Simulation summary

At the r2SCAN+rVV10 level, W4S2Se3Te3 (P3m1) (remark: without LO-TO splitting) shows a highest phonon wavenumber at q = 0 (without LO–TO splitting) of 403 cm⁻¹.
According to MACE-MPA-0 (machine-learned potential), Ti4GeSi (P-6m2) (remark: without LO-TO splitting) has a highest phonon wavenumber at q = 0 (without LO–TO splitting) of 337 cm⁻¹.
According to PBEsol, CsH (Pm-3m) (remark: without LO-TO splitting) has a highest phonon wavenumber at q = 0 (without LO–TO splitting) of 364 cm⁻¹.
At the LDA level, K2TaNbO6 (Fm-3m) (at 7.5 GPa) (remark: without LO-TO splitting) shows a highest phonon wavenumber at q = 0 (without LO–TO splitting) of 980 cm⁻¹.